Zn<sub>3</sub>S<sub>2</sub>Te [P3m1, No. 156] by PET-OMAD-S (machine-learned potential) → elastic stiffness coefficient c<sub>44</sub> 24.56 GPa, isotropic Poisson ratio (VRH) 0.298, longitudinal sound speed in the polycrystalline material 4.584 km s⁻¹, v<sub>t</sub> (polycrystal) 2.461 km s⁻¹, Debye temperature (elastic) 292.0 K
Sn3STe2 [P-3m1] by PET-OMAD-S (machine-learned potential) → elastic stiffness coefficient c<sub>44</sub> 44.64 GPa
ZrTi2MoN4 [R3m] by PET-MAD-S 1.6 (machine-learned potential) → elastic stiffness coefficient c<sub>44</sub> 177.3 GPa
Fe<sub>2</sub>Co<sub>5</sub>Cu<sub>3</sub> [P3m1, No. 156] by EAM (force field) → elastic stiffness coefficient c<sub>44</sub> 46.16 GPa, isotropic Poisson ratio (VRH) 0.346, longitudinal sound speed in the polycrystalline material 5.074 km s⁻¹, v<sub>t</sub> (polycrystal) 2.460 km s⁻¹, Debye temperature (elastic) 365.5 K